Computed values

BLYP run on wurtzite Si0.5Ge0.5, uniaxial strain ∥ [11-20]: +1.2% finished: calculated band-gap energy = 0.18 eV; vs measured: Si0.5Ge0.5 (alloy, amorphous): optical gap = 1.43 eV (film, hydrogenated a-Si,Ge:H, about 50 at.% Ge, magnetron sputtered, Tauc plot)
HSEsol run on Al4PN3 [P-43m, cubic] (remark: doubtful: the step to a band edge, which was taken from another method's bands, may not hold here) finished: calculated band-gap energy = 0.49 eV
DFT (LDA) run on Sn2YKO6 [Amm2, orthorhombic], input geometry with Cm symmetry finished: calculated band-gap energy = 1.14 eV
revPBE+D3(BJ) run on Sr2BN2Br [R-3m, rhombohedral], biaxially strained by -3% in the (0001) plane finished: calculated band-gap energy = 3.00 eV